We ran DFT-r2SCAN on an In atom (bonded to 6 O; 3.84 Å from the defect) at an O vacancy (charge 0; the missing O was bonded to 2 Ga and 1 Zn; nearest metals Zn at 1.3 Å, Ga at 1.6 Å, Ga at 1.7 Å, Ga at 3.5 Å and In at 3.8 Å) in low-density non-crystalline InGaZnO4 (mass density 4.75 g/cm³) (remark: not checked against measurements; a learned potential made the glass; with the core hole its sign may differ) and found that its initial-state In 1s core-level binding energy shift relative to the In average in the defect-free film is 0.09 eV and its In 1s binding energy shift in the initial-state approximation, relative to the same atom without the defect is -0.02 eV.